Calculated properties

formula & case & method & remark & result \\
\hline
hydroxylated m-HfO$_{2}$($\bar{1}$11) slab with 2.3 singly coordinated and 2.3 bridge-bonded OH groups per nm² of surface & surface O atom (bonded to 3 Hf, and to Ti of the adsorbate; 1.3 Å below the adsorbate-free surface's top heavy atom) beside intact adsorbed Ti(OMe)4, surface concentration Γ = 0.76 nm⁻² & r2SCAN ΔSCF on r2SCAN+rVV10 geometries & its lab check passed, but had no case like this; a bond of the surface opens & O 1s binding energy (referenced to the vacuum level of the adsorbate-free surface, calibrated to one measured line) 535.69 eV; ΔBE(O 1s) vs. the substrate peak 0.49 eV; O 1s XPS shift due to initial-state effects, measured from the substrate's own peak 0.51 eV; final-state contribution to the O 1s core-level shift relative to the substrate peak -0.02 eV \\
germanium (100) surface (2×1) whose dimers each carry one hydrogen atom and one OH group, with all the groups on the same side of the row & surface O atom (bonded to Ge, and to Ta of the adsorbate; level with the adsorbate-free surface's top heavy atom) beside the adsorbed product of the step O-H* + Ta(NMe2)5 → O-Ta(NMe2)4* + HNMe2, surface concentration Γ = 0.78 nm⁻² & r2SCAN ΔSCF on r2SCAN+rVV10 geometries & its lab check passed, but had no case like this; the product may have lower forms & O 1s binding energy (referenced to the vacuum level of the adsorbate-free surface, calibrated to one measured line) 534.38 eV \\
bare monoclinic ZrO2(-111) & surface O atom (bonded to 2 Zr, and to Si of the adsorbate; level with the adsorbate-free surface's top heavy atom) beside intact adsorbed Si2H6, coverage 0.75 per nm² & r2SCAN ΔSCF on r2SCAN+rVV10 geometries & its lab check passed, but had no case like this; at best metastable, as a reacted form is lower & O 1s binding energy (referenced to the vacuum level of the adsorbate-free surface, calibrated to one measured line) 535.12 eV; ΔBE(O 1s) vs. the substrate peak -0.03 eV; O 1s XPS shift due to initial-state effects, measured from the substrate's own peak -0.48 eV; final-state contribution to the O 1s core-level shift relative to the substrate peak 0.45 eV \\
OH-terminated bixbyite In$_{2}$O$_{3}$(111) with a bridging OH density of 3.4 nm⁻² & surface O atom (bonded to H and In, and to In of the adsorbate; 0.8 Å above the adsorbate-free surface's top heavy atom) beside the adsorbed product of the step O-InMe2* + H2O → O-InMe(OH)* + CH4 (earlier: InMe3 binds at O-H and loses Me as CH4), surface concentration Γ = 0.56 nm⁻² & PBEsol ΔSCF on r2SCAN+rVV10 geometries & its lab check passed, but had no case like this; the product may have lower forms & O 1s binding energy (referenced to the vacuum level of the adsorbate-free surface, calibrated to one measured line) 535.84 eV; ΔBE(O 1s) vs. the substrate peak 1.79 eV \\
α-cristobalite SiO$_{2}$(101) with 4.9 Q³ silanols/nm² & surface O atom (bonded to Si, and to Mn of the adsorbate; 0.4 Å below the adsorbate-free surface's top heavy atom) beside the adsorbed product of the step O-Mn(EtCp)* + HCOOH → O-Mn(O2CH)* + EtCpH (earlier: Mn(EtCp)2 binds at O-H and loses EtCp as EtCpH), surface concentration Γ = 0.61 nm⁻² & HSE06 ΔSCF on r2SCAN+rVV10 geometries & its lab check passed, but had no case like this; the product may have lower forms & O 1s binding energy (referenced to the vacuum level of the adsorbate-free surface, calibrated to one measured line) 536.02 eV; ΔBE(O 1s) vs. the substrate peak -1.93 eV \\
(0001)-oriented α-Al$_{2}$O$_{3}$ with its surface hydroxylated to 15.3 bridging OH per nm² & surface O atom (bonded to H and 2 Al, and to Al of the adsorbate; donating 2 H bonds to O; level with the adsorbate-free surface's top heavy atom) beside the adsorbed product of the step O-AlMe(OiPr)* + H2O2 → O-Al(OMe)(OiPr)* + H2O (earlier: AlMe2(OiPr) monomer binds at O-H and loses Me as CH4), surface concentration Γ = 0.73 nm⁻² & r2SCAN ΔSCF on r2SCAN+rVV10 geometries & its lab check passed, but had no case like this; the product may have lower forms & O 1s binding energy (referenced to the vacuum level of the adsorbate-free surface, calibrated to one measured line) 535.80 eV; ΔBE(O 1s) vs. the substrate peak 1.56 eV; O 1s XPS shift due to initial-state effects, measured from the substrate's own peak 0.93 eV; final-state contribution to the O 1s core-level shift relative to the substrate peak 0.63 eV \\
amorphous Ta$_{2}$O$_{5}$ bearing 4.7 OH groups per square nanometer & O atom (in C2H6AlO; bonded to H and Al) of the adsorbed product of the step O-AlEt2* + H2O → O-AlEt(OH)* + C2H6 (earlier: AlEt3 monomer binds at O-H and loses Et as C2H6), surface concentration Γ = 0.79 nm⁻² & HSE06 ΔSCF on r2SCAN+rVV10 geometries & its lab check passed, but had no case like this; one small patch, and a learned potential made the glass; the surface is metastable, as it has a lower form; the product may have lower forms & O 1s binding energy (referenced to the vacuum level of the adsorbate-free surface, calibrated to one measured line) 535.09 eV; ΔBE(O 1s) vs. the substrate peak -0.22 eV \\
hexagonal La$_{2}$O$_{3}$(0001) hydroxylated to 10.0 OH groups/nm² & surface O atom (bonded to 2 H and 2 La; donating an H bond to O; 0.2 Å above the adsorbate-free surface's top heavy atom) beside reacted B2H6 (rearranged), surface concentration Γ = 0.83 nm⁻² & HSE06 ΔSCF on r2SCAN+rVV10 geometries & its lab check passed, but had no case like this; one of several forms of this termination; the surface is metastable, as it has a lower form; other products may be lower; a little less sure, as it converged slowly & O 1s binding energy (referenced to the vacuum level of the adsorbate-free surface, calibrated to one measured line) 536.37 eV \\
hydroxylated anatase TiO2(001), with 4.7 terminal OH per nm² & surface O atom (bonded to H and 2 Ti; 1.3 Å below the adsorbate-free surface's top heavy atom) beside intact adsorbed SiCl4, coverage 0.78 per nm² & r2SCAN ΔSCF on r2SCAN+rVV10 geometries & its lab check passed, but had no case like this; the real surface's full reconstruction is left out & O 1s binding energy (referenced to the vacuum level of the adsorbate-free surface, calibrated to one measured line) 537.00 eV; ΔBE(O 1s) vs. the substrate peak 1.35 eV; O 1s XPS shift due to initial-state effects, measured from the substrate's own peak 0.31 eV; final-state contribution to the O 1s core-level shift relative to the substrate peak 1.04 eV \\
fluorinated wurtzite-phase ZnO(10$\bar{1}$0) carrying 11.9 F/nm² & surface O atom (bonded to 2 Zn, and to Cl of the adsorbate; 1.6 Å below the adsorbate-free surface's top heavy atom) beside reacted ClF3 (split into ClF2 (on O and Zn) and F (on Zn)), surface concentration Γ = 0.75 nm⁻² & PBEsol ΔSCF on r2SCAN+rVV10 geometries & its lab check passed, but had no case like this; the surface is metastable, as it has a lower form; other products may be lower; less sure, as electrons probably drifted into a level that the hole pulls down & O 1s binding energy (referenced to the vacuum level of the adsorbate-free surface, calibrated to one measured line) 539.36 eV; ΔBE(O 1s) vs. the substrate peak 2.17 eV \\
bare Si$_{0.5}$Ge$_{0.5}$(100) slab with surface dimers buckled in a p(2 × 2) pattern & O atom (bonded to O, and to Si of the surface) of intact adsorbed O2, surface concentration Γ = 0.82 nm⁻² & HSE06 ΔSCF on r2SCAN+rVV10 geometries & one random arrangement of the alloy; at best metastable, as a reacted form is lower; less sure, as electrons probably drifted into a level that the hole pulls down & O 1s binding energy (referenced to the vacuum level of the adsorbate-free surface, calibrated to one measured line) 536.37 eV \\
clean Ta(110) surface & O atom (in C5MoO5; bonded to C, and to 3 Ta of the surface; one of 3 alike) of the adsorbed product of the step Mo(CO)6 → Mo(CO)5* + CO*, surface concentration Γ = 0.81 nm⁻² & r2SCAN ΔSCF on r2SCAN+rVV10 geometries & its lab check passed, but had no case like this; the product may have lower forms & O 1s binding energy (referenced to the Fermi level, calibrated to one measured line) 532.09 eV \\
W(110)/a-Al$_{2}$O$_{3}$/W(110) MIM structure with 6.2 added oxygen atoms per nm² & O atom (bonded to 1 Al at 1.84 Å and 3 W at 2.10 to 2.21 Å; 3.3 Å from the defect's centre; 1.3 Å outside the electrode's outer plane) at an O vacancy (1.4 Å outside the electrode's outer plane) in a stack & PBEsol ΔSCF on r2SCAN geometries & atoms' shifts narrowly missed their lab check; one small model of the interface; the stack has a lower, rebuilt form; the oxide's binding energies are probably too high & O 1s BE (vs. E$_{F}$, calibrated to one measured line) 531.66 eV \\
clean (110)-oriented In$_{0.5}$Ga$_{0.5}$As surface & O atom (in OH; bonded to H, and to Ga of the surface; accepting an H bond from O) of reacted H2O2 (split into OH (on As) and OH (on Ga)), surface concentration Γ = 0.69 nm⁻² & PBEsol ΔSCF on r2SCAN+rVV10 geometries & its lab check passed, but had no case like this; the alloy is an ordered stand-in; other products may be lower & O 1s binding energy (referenced to the vacuum level of the adsorbate-free surface, calibrated to one measured line) 535.72 eV \\
p(2×2)-O/Ir(111) (0.25 ML, fcc hollow) & O atom (in Cl3OW; bonded to W) of reacted WOCl4 (split into Cl3OW (on Ir and O) and Cl (on Ir)), surface concentration Γ = 0.98 nm⁻² & PBEsol ΔSCF on r2SCAN+rVV10 geometries & its lab check passed, but had no case like this; other products may be lower & O 1s binding energy (referenced to the Fermi level, calibrated to one measured line) 530.46 eV \\
W(110)/a-HfO$_{2}$/W(110) MIM structure with 6.2 added oxygen atoms per nm² & O atom (bonded to 4 Hf at 2.11 to 2.32 Å; 2.5 Å from the defect's centre; 3.5 Å into the amorphous HfO2 from the electrode's outer plane) at H on O's site (1.3 Å outside the electrode's outer plane) in a stack & LAK ΔSCF on r2SCAN geometries & atoms' shifts narrowly missed their lab check; one small model of the interface; the stack has a lower, rebuilt form; the oxide's binding energies are probably too high & O 1s BE (vs. E$_{F}$, calibrated to one measured line) 531.21 eV \\
adsorbate-free β-Si$_{3}$N$_{4}$(0001) & O atom (bonded to C and Ti, and to Si of the surface; one of 2 alike) of intact adsorbed Ti(OiPr)4, surface concentration Γ = 0.67 nm⁻² & HSE06 ΔSCF on r2SCAN+rVV10 geometries & its lab check passed, but had no case like this; the surface is metastable, as it has a lower form & O 1s binding energy (referenced to the vacuum level of the adsorbate-free surface, calibrated to one measured line) 538.38 eV \\
bare W(110) & O atom (bonded to C) of intact adsorbed tricarbonyl(1,3-cyclohexadiene)ruthenium, coverage 0.88 per nm² & PBEsol ΔSCF on r2SCAN+rVV10 geometries & its lab check passed, but had no case like this; partly dissociated, with a bond stretched by over 18%; a charge-transfer final state, so the main line may lie higher & O 1s binding energy (referenced to the Fermi level, calibrated to one measured line) 532.55 eV \\
clean (110)-oriented InAs surface & O atom (in ClMoO2; bonded to Mo, and to In of the surface; one of 2 alike) of the adsorbed product of the step MoO2Cl2 → MoO2Cl* + Cl*, surface concentration Γ = 0.64 nm⁻² & PBEsol ΔSCF on r2SCAN+rVV10 geometries & its lab check passed, but had no case like this; the product may have lower forms; less sure, as electrons probably drifted into a level that the hole pulls down & O 1s binding energy (referenced to the vacuum level of the adsorbate-free surface, calibrated to one measured line) 535.76 eV \\
bare β-Ga2O3(010) & surface O atom (bonded to Ga, and to Mo of the adsorbate; 0.2 Å above the adsorbate-free surface's top heavy atom) beside intact adsorbed MoO2Cl2, coverage 0.73 per nm² & HSE06 ΔSCF on r2SCAN+rVV10 geometries & its lab check passed, but had no case like this; the surface is metastable, as it has a lower form; at best metastable, as a reacted form is lower & O 1s binding energy (referenced to the vacuum level of the adsorbate-free surface, calibrated to one measured line) 537.20 eV; ΔBE(O 1s) vs. the substrate peak 0.90 eV \\
clean Cu(100) surface & O atom (in CO; bonded to C) of reacted W(CO)6 (split into C5O5W (on Cu) and CO (on Cu)), surface concentration Γ = 0.99 nm⁻² & r2SCAN ΔSCF on r2SCAN+rVV10 geometries & its lab check passed, but had no case like this; other products may be lower & O 1s binding energy (referenced to the Fermi level, calibrated to one measured line) 530.76 eV \\
amorphous Al2O3 between Mo(110) electrodes with 6.2 more O per nm² & O atom (bonded to 2 Al at 1.72 to 1.86 Å and 1 La at 2.29 Å; bonded to the added La; 3.5 Å into the amorphous Al2O3 from the electrode's outer plane) at La on Al's site (2.4 Å into the amorphous Al2O3 from the electrode's outer plane) in a stack & LAK ΔSCF on r2SCAN geometries & atoms' shifts narrowly missed their lab check; one small model of the interface; the stack has a lower, rebuilt form; the oxide's binding energies are probably too high & O 1s BE (vs. E$_{F}$, calibrated to one measured line) 530.71 eV \\
TiN(001)/amorphous HfO$_{2}$/TiN(001) & O atom (bonded to 3 Hf at 2.01 to 2.20 Å; 3.1 Å from the defect's centre; 4.3 Å into the amorphous HfO2 from the electrode's outer plane) at interstitial N (2.2 Å into the amorphous HfO2 from the electrode's outer plane) in a stack & PBEsol ΔSCF on r2SCAN geometries & atoms' shifts narrowly missed their lab check; one small model of the interface; the stack has a lower, rebuilt form; includes a wider rearrangement of the stack; the oxide's binding energies are probably too high & O 1s BE (vs. E$_{F}$, calibrated to one measured line) 530.48 eV \\
clean (111)-oriented Cu$_{2}$O surface & surface O atom (bonded to 3 Cu, and to Ga of the adsorbate; 0.4 Å below the adsorbate-free surface's top heavy atom) beside reacted GaEt3 (split into C4H10Ga (on O) and C2H5CuO (with CuO from the slab, with no bond to the surface)), surface concentration Γ = 0.81 nm⁻² & HSE06 ΔSCF on r2SCAN+rVV10 geometries & its lab check passed, but had no case like this; another termination may be more stable; the surface is metastable, as it has a lower form; includes a rearrangement of the slab; other products may be lower & O 1s binding energy (referenced to the vacuum level of the adsorbate-free surface, calibrated to one measured line) 535.78 eV; ΔBE(O 1s) vs. the substrate peak 0.11 eV \\